Computed values

Ge (space group Fd-3m), in shear on (110) along [1-10], other stresses relaxed by r2SCAN meta-GGA → true shear stress (at 1.4% shear strain) 0.56 GPa, true shear stress (at 3.5% shear strain) 1.42 GPa, true shear stress (at 7% shear strain) 2.81 GPa, true shear stress (at 10.5% shear strain) 4.07 GPa, true shear stress (at 14% shear strain) 5.15 GPa, true shear stress (at 17.5% shear strain) 5.96 GPa